First-principles data

formula & space group & system & functional & remark & result \\
\hline
4H-SiC & No. 186 & B interstitial defect, 4H polytype, charge 0, spin 1/2, about Cs symmetry, nucleus: C with 1 B at 1.39 Å and 2 Si at 1.77 Å, with the most spin & HSE & this charge is never the stable one & isotropic ¹³C hyperfine coupling a 61.4 MHz; axial ¹³C hyperfine coupling b (A∥ = a + 2b) 44.4 MHz; net spin on the atom (in its Voronoi cell) 0.459 electrons; net s spin on the atom (in its PAW sphere) 0.017 electrons; net p spin on the atom (in its PAW sphere) 0.246 electrons \\
diamond (C) & - & O-vacancy pair (O$_{C}$–v$_{C}$), charge 0, spin 1, about C3v symmetry, nucleus: C with 4 C at 1.54 to 1.55 Å, 2.45 Å from the atom with the most spin, mean of 6 alike & PBEsol on HSE06 geometries & - & isotropic ¹³C hyperfine coupling a 13.7 MHz; axial ¹³C hyperfine coupling b (A∥ = a + 2b) 1.93 MHz; net spin on the atom (in its Voronoi cell) 0.030 electrons \\